Calculated properties

Within r²SCAN, Co₁₀Cu₂MoW₃ (No. 123) (at 5 gigapascals) is found to have a density of states within about 0.4 eV of the Fermi level of 0.691 states/eV per atom and a spin polarisation near the Fermi level of -21.53 %.
Within BEEF-vdW, Ni₂FeTa (No. 38) is found to have a volume of 12 Å³/atom.
Al₆CuRu₂ (No. 71) was studied in r²SCAN, where its volume equals 16 Å³/atom.
AgSr₂Sb (No. 225) was studied in r2SCANh, where its volume equals 31 Å³/atom.
Within AM05, Co₄HfGe₃ (No. 139) is found to have an energy of formation of -0.3 eV/atom.
Within GGA-PBEsol, Mg₄Cd₂S₅Se (No. 156) is found to have a mean electron mass of 0.21 m_e.
Pd₅Co (No. 65) (magnetic ordering: UUD) was studied in LDA, where its net moment equals 0.2 μB/atom.
Within r²SCAN, Cd3In2Al (Cmmm) (-3.6% biaxial strain in the (001) plane) is found to have a longest distance from In to its first shell of neighbours of 3.607 Å and a strain normal to the (001) plane of 3.925 %.
L12 Pt₃Ti (No. 221) (uniaxial strain ∥ [001]: +0.5%) was studied in r²SCAN, where its density equals 17.42 g/cm³, its mean distance to the nearest neighbour equals 2.768 Å, its shortest distance from Ti to its first shell of neighbours equals 2.768 Å, its longest distance from Ti to its first shell of neighbours equals 2.777 Å and its mean transverse strain equals -0.176 %.
V₂Ti₃ (No. 166) was studied in r²SCAN, where its volume equals 16 Å³/atom.
Within CHGNet 0.3.0 (machine-learned potential), VHf₂TiO₈ (No. 21) (-2% isotropic strain within the (100) plane) is found to have an energy relative to the unstrained cell of 4.736 meV/atom and a mean in-plane stress, positive in tension of -2.935 GPa.
Within SevenNet-0+D3(BJ) (machine-learned potential), KSbCl₄ (No. 12) (remark: without LO-TO splitting) is found to have a top optical phonon of 252 cm-1.
Within PET-OMat-S (machine-learned potential), MnTbSb₂ (No. 129) (+1.2% isotropic strain within the (001) plane) is found to have a volume of 24 Å³/atom.
FeCrNb₄B₄ (No. 83) was studied in PET-OMat-S (machine-learned potential), where its volume equals 11 Å³/atom.
CuRuP (No. 216) was studied in PET-OMat-S (machine-learned potential), where its volume equals 14 Å³/atom.
Ga₂Sb₂NP₃ (No. 156) was studied in WC, where its density of states within about 0.2 eV of the Fermi level equals 0.223 states/eV per atom.